First-principles data

We ran PBE0-D3(BJ)//ωB97X-D3(BJ) on the gas-phase ligand exchange Al(CH3CH(CH3)O)(CH3)2 + AlH3 → AlH(CH3)2 + AlH2(CH3CH(CH3)O) (remark: not checked against measurements) and found that its ΔrH(298 K) is 2.8 kJ mol⁻¹. When the gas-phase reaction SiI3OH → SiI2O + HI is calculated with r²SCAN+rVV10//PBE0-D3(BJ) (remark: not checked against measurements), the ΔrH(298 K) is 239.1 kJ mol⁻¹. When the gas-phase reaction NbI3 → NbI2 + I is calculated with ωB97M-V//PBE0-D3(BJ) (remark: not checked against measurements), the ΔrH(298 K) is 269.2 kJ mol⁻¹. We ran r²SCAN-D4//ωB97X-D3(BJ) (ωB97X-V for some structures) on the gas-phase reaction MoOCl4 + SiH(OSiH3)3 → MoH(OSi(OSiH3)3)Cl4 (second reactant: a molecular model of a hydride; surface modeled: silica) (remark: not checked against measurements; a species has a lower, rearranged form) and found that its ΔrH(298 K) is -33.0 kJ mol⁻¹. When the gas-phase reaction SiH3(CH2Ph) → SiH2 + toluene is calculated with r²SCAN-D4//PBE0-D3(BJ), the ΔH_rxn at 298 K is 245.2 kJ mol⁻¹. We ran PBE0-D3(BJ) on the gas-phase reaction MgCp2 + NH3 → MgCp(NH2) + CpH (remark: not checked against measurements) and found that its ΔH_rxn at 298 K is 103.1 kJ mol⁻¹ and its molar reaction entropy Δ_rS_m at 298 K and 1 bar is 62 J/(mol K). We ran rev-vdW-DF2//PBE0-D3(BJ) on the gas-phase reaction CH2ICHO → CH2CHO + I and found that its ΔrH(298 K) is 196.9 kJ mol⁻¹. We ran CCSD(T)//ωB97X-D3(BJ) on B(CH3)3 + Si2H6 → CH3B(CH3)SiH3 + SiH3CH3 (silylation, gas phase) (remark: not checked against measurements) and found that its ΔrH(298 K) is 29.2 kJ mol⁻¹. We ran ωB97M(2)//PBE0-D3(BJ) on the gas-phase reaction Hf(CH3O)(MeCp)2(CH3) → Hf(CH3O)(MeCp)2 + CH3 (remark: not checked against measurements) and found that its ΔrH(298 K) is 280.6 kJ mol⁻¹. When the gas-phase reaction NbH5 + NH3 → NbH4(NH2) + H2 is calculated with ωB97M(2)//PBE0-D3(BJ) (remark: not checked against measurements), the ΔH_rxn at 298 K is -147.2 kJ mol⁻¹. When the gas-phase reaction ZrH4 + HF → ZrH3F + H2 is calculated with PBE0-D3(BJ) (remark: not checked against measurements), the ΔH_rxn at 298 K is -235.8 kJ mol⁻¹ and the molar reaction entropy Δ_rS_m at 298 K and 1 bar is -9 J/(mol K). When the addition reaction WOCl4 + H2O → W(OH)2Cl4 in the gas phase is calculated with CCSD(T)//ωB97X-D3(BJ) (remark: not checked against measurements), the ΔrH(298 K) is 26.2 kJ mol⁻¹. When the gas-phase reaction Sb(NEt2)3 → Sb(NHEt)(NEt2)2 + C2H4 is calculated with ωB97M(2)//PBE0-D3(BJ) (remark: not checked against measurements), the ΔH_rxn at 298 K is 79.1 kJ mol⁻¹. When the gas-phase reaction BiH2(NH2) → BiH + NH3 is calculated with r²SCAN-D4//PBE0-D3(BJ) (remark: not checked against measurements; spin-orbit coupling is treated only roughly), the ΔH_rxn at 298 K is -27.2 kJ mol⁻¹. When the gas-phase reaction Ge(OiPr)2 → GeH(OiPr) + Me2CO is calculated with r²SCAN-D4//PBE0-D3(BJ) (remark: not checked against measurements), the ΔH_rxn at 298 K is 159.1 kJ mol⁻¹. We ran r²SCAN+rVV10//PBE0-D3(BJ) on the gas-phase reaction Pt(acac)2 → Pt(acac)(CH3) + CH3C(O)CHCO (acac: acetylacetonate) (remark: not checked against measurements) and found that its ΔrH(298 K) is 314.5 kJ mol⁻¹. When the gas-phase reaction Si3H8 → Si2H6 + SiH2 is calculated with rev-vdW-DF2//PBE0-D3(BJ) (remark: not checked against measurements), the ΔrH(298 K) is 229.1 kJ mol⁻¹. When the gas-phase reaction SiCl(CH3)3 → SiCl(CH3)2 + CH3 is calculated with optB88-vdW//PBE0-D3(BJ) (remark: not checked against measurements), the ΔrH(298 K) is 366.1 kJ mol⁻¹. When the gas-phase reaction In(NEtMe)3 + H2O → In(NEtMe)2(OH) + HNEtMe is calculated with r²SCAN-D4//PBE0-D3(BJ) (remark: not checked against measurements), the ΔH_rxn at 298 K is -28.6 kJ mol⁻¹. We ran PW6B95-D3(BJ)//ωB97X-D3(BJ) on the gas-phase reaction Si(OCH3)3(CH2CH2CH3) + Si(O)(OSiH3)3 → Si(OCH2)(OCH3)2(CH2CH2CH3) + Si(OH)(OSiH3)3 (second reactant: a molecular model of a non-bridging oxygen, which is an Si-O radical; surface modeled: silica) (remark: not checked against measurements) and found that its ΔrH(298 K) is -103.8 kJ mol⁻¹. When the gas-phase oxidative addition Ir(C2H4)Cp + HI → IrH(C2H4)CpI is calculated with r²SCAN-D4//ωB97X-D3(BJ) (remark: the same calculation in ωB97M-V missed its lab check on transition metals' reaction enthalpies), the ΔrH(298 K) is -233.5 kJ mol⁻¹. When ScBr3 + Si2H6 → Sc(SiH3)Br2 + SiH3Br (silylation, gas phase) is calculated with PBE0-D3(BJ)//ωB97X-D3(BJ) (remark: not checked against measurements), the ΔrH(298 K) is 137.4 kJ mol⁻¹. We ran PW6B95-D3(BJ)//ωB97X-D3(BJ) on the gas-phase abstraction Ru(dmbd)(CO)3 + NH2 → Ru(CH3C(CH2)C(CH2)CH2)(CO)3 + NH3 (dmbd: 2,3-dimethylbutadiene) (remark: the same calculation in ωB97M-V missed its lab check on transition metals' reaction enthalpies) and found that its ΔrH(298 K) is -61.9 kJ mol⁻¹. When the gas-phase abstraction GaF3 + H → GaF2 + HF is calculated with PW6B95-D3(BJ)//ωB97X-D3(BJ), the ΔrH(298 K) is -58.3 kJ mol⁻¹. We ran optB88-vdW//PBE0-D3(BJ) on the gas-phase reaction Al(N(CH3)2)(C2H5)2 → Al(N(CH3)2)(C2H5) + C2H5 (remark: not checked against measurements) and found that its ΔrH(298 K) is 299.0 kJ mol⁻¹. When the gas-phase oxidative addition Co(CO)2(NO) + H2O → CoH(OH)(CO)2(NO) is calculated with PBE0-D3(BJ)//ωB97X-D3(BJ) (remark: the same calculation in ωB97M-V missed its lab check on transition metals' reaction enthalpies; spin-contaminated), the ΔrH(298 K) is 101.3 kJ mol⁻¹. We ran r²SCAN-D4//PBE0-D3(BJ) on the gas-phase reaction W(OMe)6 + NH3 → W(NH2)(OMe)5 + MeOH (remark: not checked against measurements) and found that its ΔH_rxn at 298 K is 52.3 kJ mol⁻¹. When the exchange reaction WOF4(g) + Zn(C2H5)2(g) → WO(C2H5)F3(g) + Zn(C2H5)F(g) is calculated with CCSD(T)//ωB97X-D3(BJ) (remark: not checked against measurements), the ΔrH(298 K) is 13.0 kJ mol⁻¹. We ran ωB97M-V//PBE0-D3(BJ) on the gas-phase reaction RhCl(PF3)2 + H2 → RhH(PF3)2 + HCl (remark: not checked against measurements) and found that its ΔH_rxn at 298 K is 78.6 kJ mol⁻¹, its Gibbs free energy of reaction at 298 K and 1 bar is 70 kJ mol⁻¹, its Gibbs free energy of reaction at 500 K and 1 bar is 63 kJ mol⁻¹ and its Gibbs free energy of reaction at 700 K and 1 bar is 57 kJ mol⁻¹. We ran PW6B95-D3(BJ)//ωB97X-D3(BJ) on the gas-phase reaction HfI4 + Si(OH)(NH2)3 → Hf(OSi(NH2)3)I3 + HI (second reactant: a molecular model of a silanol on nitride; surface modeled: silicon nitride) (remark: not checked against measurements; the new group bends back onto the metal, which a surface may not allow) and found that its ΔrH(298 K) is -59.5 kJ mol⁻¹. When the gas-phase reaction Si(CH3)3(N(CH3)2) + Si(OOH)(OSiH3)3 → Si(CH3)3(OOSi(OSiH3)3) + HN(CH3)2 (second reactant: a molecular model of a hydroperoxide; surface modeled: silica) is calculated with PBE0-D3(BJ)//ωB97X-D3(BJ) (remark: not checked against measurements), the ΔrH(298 K) is -58.5 kJ mol⁻¹. We ran r²SCAN-D4//PBE0-D3(BJ) on the gas-phase reaction ZrCl3(NiPr2) → ZrHCl3 + iPrN=CMe2 (remark: not checked against measurements) and found that its ΔH_rxn at 298 K is 218.8 kJ mol⁻¹.